formula; symmetry; theory; remark; ΔE relative to P4̄m2 [meV atom⁻¹]
AgAlSe2; P42/m; r2SCAN+D3(BJ); doubtful: it includes the strain energy of another functional's geometry; 62.44
rhombohedral ordered Mg₀.₅Hg₀.₅S; R3m, #160; WC; doubtful: it includes the strain energy of another functional's geometry; 1.08
orthorhombic ZnBeS₂; Pmn2₁, #31; r2SCAN; -; -7.52
GaAlP2; R3m; PBEsol; -; -1.17
rhombohedral Al₂CO; R3̄m, #166; WC; doubtful: it includes the strain energy of another functional's geometry; -40.66